Simulation summary

Compound & Symmetry & System & Method & Remark & Electron affinity [eV] \\
\hline
Hg$_2$ZnTe$_3$ & P3m1 & (11-20) surface, t$_{film}$ = 6.7 Å & DFT-LDA & - & 4.32 \\
MgCdZnTe3 & Imm2 & (010) surface, 6.7 Å film & r²SCAN+rVV10 & - & 3.45 \\
strontium trisulfide & Aea2 & (010) surface, t$_{film}$ = 16.1 Å & r²SCAN & - & 3.64 \\
In5NP3As & R3m & (11-20) surface, 6.1 Å film & HSE & - & 4.14 \\
InGa$_4$As$_4$Sb & Cm & (010) surface, t$_{film}$ = 4.1 Å & DFT-LDA & - & 3.79 \\
K2Na2ThO4 & C2/m & (001) surface, 14.2 Å film & GGA-PBEsol & - & 0.97 \\
PbPo & Fm-3m & (001) surface, 13.1 Å film & HSE12s & - & 3.63 \\
FrInO$_2$ & I-42d & (110) surface, t$_{film}$ = 20.2 Å & GGA-PBEsol & - & 3.28 \\
Sr$_2$GdO$_4$ & Pbam & (010) surface, t$_{film}$ = 15.1 Å & HSE & doubtful & 3.95 \\
Pt$_2$PdSe$_6$ & P-31m & freestanding sheet, 2 monolayers & r²SCAN+D3(BJ) & - & 4.87 \\
AgBi$_2$Se$_3$Cl & P2$_1$/m & (010) surface, t$_{film}$ = 8.2 Å & HSE & - & 4.09 \\
Hf$_2$PtSe$_4$Te$_2$ & Cm & freestanding sheet, 1 ML & rVV10 & doubtful & 4.73 \\
Sr$_2$ScSbO$_6$ & - & thin film exposing the (010) face, roughly 11 Å in thickness, outermost O sites occupied by Se & GGA-PBEsol & - & 5.28 \\
PbSnSSe & R3m & (11-20) surface, t$_{film}$ = 6.3 Å & MS1 & doubtful: the cells may differ in a second way, such as a distortion that only some of them made, so their differences needn't come from the stated change & 3.81 \\
Ag$_2$BrI & P6$_3$mc & freestanding sheet, 3 monolayers & PBE0@PBE & doubtful & 4.49 \\
CdNiF$_4$ & - & thin film exposing the (010) face, ~10 Å thick ({110} of the parent tetragonal lattice), outermost F replaced by H & r²SCAN & doubtful & 4.33 \\